DFT results

compound & symmetry & case & observed & functional & result \\
\hline
ErNb & P-6m2 & - & - & PET-OMat-S (machine-learned potential) & formation energy 0.39 eV per atom \\
GeScSbTe$_{4}$ & I$\bar{4}$m2 & - & - & PBE & formation energy -0.40 eV per atom \\
fcc Au & - & - & shear modulus 28.2 GPa (polycrystal), Young's modulus 78 GPa (fcc), C11 186 GPa (fcc), C12 162.98 GPa (single crystal, 296.5 K) & PBEsol & density of states within about 0.2 eV of the Fermi level 0.285 states/eV per atom; mean Fermi velocity 13.35 10⁵ m/s; shear modulus (Hill average) 25.37 GPa; Young's modulus (Hill average) 72.58 GPa; elastic constant C11 192.8 GPa; elastic constant C12 164.7 GPa \\
In$_{7}$PAs$_{6}$ & R3 & - & - & PBEsol & formation energy -0.20 eV per atom \\
Cs2PbMgBr6 & P4/mmm & - & - & PET-OMat-S (machine-learned potential) & bulk modulus 20 GPa \\
CuIn & Imma & keeping the AuIn lattice & - & PBEsol & density of states within about 0.2 eV of the Fermi level 0.354 states/eV per atom; mean Fermi velocity 9.558 10⁵ m/s \\
YTaO$_{4}$ & P$\bar{4}$m2 & - & YTaO4 (phase not stated): optical gap 5.1 eV (absorbance spectrum) & GW (G0W0@PBE) & calculated band gap 3.65 eV \\
Mo$_{3}$AlC$_{2}$ MAX phase & - & - & - & PET-OMat-S (machine-learned potential) & formation energy -0.11 eV per atom \\